| crystal | theory | NN V–Se separation [Å] |
|---|---|---|
| 1T-VSe₂ | r²SCAN+rVV10 | 2.49 |